Computed values

| crystal | case | theory | remark | result |
|---|---|---|---|---|
| methylated amorphous SiO2 (a model of SiOCH), with 2.8 Si-CH3 and 1.4 OH per nm² | reaction OH* + OctPO3H2 → C8H18O3P* + H2O (OctPO3H2 = octylphosphonic acid), 2.90 nm² cell | r2SCAN+rVV10 | not checked against measurements; one patch of a glass that a learned potential made; the slab may have a lower form | reaction energy from the separated reactants to the adsorbed products -1.00 eV; E(separated products) − E(separated reactants) -0.49 eV; product desorption energy 0.52 eV |
| silicon | Zn at a substitutional site neighboring In at a substitutional site, charge 0, spin 1/2, about Cs symmetry, nucleus: Si with 1 Zn at 2.32 Å and 3 Si at 2.33 to 2.36 Å, 4.07 Å from the atom with the most spin | PBEsol on HSE06 geometries | the cell is far too small for this state | local spin population from Voronoi analysis 0.005 electrons |
| amorphous InGaZnO4 of low density (4.75 g/cm³) | defect-free, quenched sample 5 | HSE06 ΔSCF on r2SCAN geometries | such values missed their lab check; a learned potential made the glass | change in mean BE(O 1s) − mean BE(In 3d) vs. crystalline In2O3 0.13 eV; Δ[EB(O 1s) − EB(Ga 2p)] (mean binding energies, relative to crystalline β-Ga2O3) -0.15 eV; change in mean BE(O 1s) − mean BE(Zn 2p) vs. crystalline ZnO -0.19 eV |
| reaction Pt(CO)3(PH3)⁺(g) → Pt(CO)3(g) + PH3⁺(g) | - | ωB97M-V//ωB97X-D3(BJ) | not checked against measurements | dissociation energy at 0 K 2.81 eV |
| gas-phase dissociation Si(allyl)F3 → Si(allyl)F2 + F | - | ωB97M-V//ωB97X-D3(BJ) | not checked against measurements | D_0 6.73 eV |
| single gas-phase pair of neutral P and Co atoms | lowest state identified, atoms colliding head-on, vs. initial relative kinetic energy | scalar-relativistic r2SCAN | not checked against measurements | minimum approach distance at an energy of 300 eV 0.680 Å; minimum approach distance at an energy of 1000 eV 0.4626 Å; minimum approach distance at an energy of 3000 eV 0.308 Å |
| hydroxylated monoclinic HfO2(001), with 7.6 bridging OH per nm² | reaction O-H* + GaMe3 → O-GaMe2* + CH4 (first ligand exchange), simulation cell of area 1.06 nm² | transition-state theory on rev-vdW-DF2//r2SCAN+rVV10 | r2SCAN+rVV10 missed its lab check on barriers | log10(k/s⁻¹) from the adsorbed state at 400 °C 9.7 |
| the aqueous cleavage of the Ga-P bond of Ga(OH)2(H2O)-PH2 (a cluster model of GaP) by water | no further explicit waters, etchant at 1 mol/L, hydrolysis | ωB97M-V/SMD//B3LYP-D4 | this method missed its lab check; includes the metal's uptake of water; the metal may hold too few waters | electronic energy of the reactant complex relative to the isolated reactants -31.0 kJ/mol; electronic energy of the first transition state relative to the separated reactants (2 H transfers) 64.8 kJ/mol; electronic energy of the intermediate relative to the separated reactants (with the bond whole and no new group other than water on the metal) -3.0 kJ/mol; ΔE(TS2, Ga–P cleavage) relative to separated reactants -8.5 kJ/mol; electronic energy of the post-reaction complex with respect to the separated reactants -13.8 kJ/mol |